Calculated properties

r2SCAN+U run on Fe8 O15 Sb2 [R32] finished: shear modulus = 31 GPa, Young's modulus = 76 GPa
r2SCAN run on Mg25Al2O28 [C2/m] finished: net moment = 0.0 μB per atom